hexagonal CrNi₇ [P-6m2] | DFT (r2SCAN) | density of states within about 0.4 eV of the Fermi level 1.304 states/eV per atom | spin polarisation near the Fermi level -32.24 % | largest spin moment on one atom 2.662 μB